Simulation summary

hydroxylated α-cristobalite SiO2(101) (single silanols, 4.9 OH/nm²), band of the symmetric Ir-C stretch of CH bonded to two C and Ir (mixed with the skeletal bend at CH bonded to two C and Ir; one mode per cell) at the reacting site after the step O-H* + Ir(EtCp)(cod) → O-Ir(cod)* + EtCpH (cod = 1,5-cyclooctadiene), 1.6 nm² surface cell; DFT (PBEsol) (remark: another conformer than in r2SCAN+rVV10; the product may have lower forms); mean bond length ⟨r⟩ of the stretching bonds: 2.072 Å